DFT results

## Si, N–vacancy complex (N_Si–Va_Si), charge 0, Cs symmetry
PBEsol at r²SCAN's lattice results
average distance between the defect N and its 3 neighbouring Si atoms in a supercell of 64 lattice sites sampled at a single k-point: 1.839 angstrom